First-principles data

HSE06 run on monoclinic ZrO2 (P2_1/c), H interstitial defect next to a Cl-for-O substitution (H(i)–Cl(O)), charge +1, spin 1/2, on the O site with 3 Zr at a mean 2.09 Å, about C1 symmetry, nucleus: Zr with 7 O at 2.05 to 2.29 Å, 3.17 Å from the atom with the most spin (remark: hardly checked against measurements for such a metal; this charge is never the stable one; the orbital term is left out, and may be large; the isotropic part lacks core polarization) finished: axial hyperfine parameter b of ⁹¹Zr (defined by A∥ = a + 2b) = -4.86 MHz
PBEsol on HSE06 geometries run on ordered Hf0.5Zr0.5O2 (Pc), O vacancy next to a W-for-Hf substitution (V(O)–W(Hf)), polar orthorhombic phase, Hf and Zr in alternate (001) planes, charge 0, spin 1, on the O site with 2 Hf and 2 Zr at a mean 2.19 Å, about C1 symmetry, nucleus: Zr with 7 O at 2.04 to 2.29 Å, 3.46 Å from the atom with the most spin (remark: hardly checked against measurements for such a metal; the isotropic part lacks core polarization) finished: axial hyperfine parameter b of ⁹¹Zr (defined by A∥ = a + 2b) = -0.29 MHz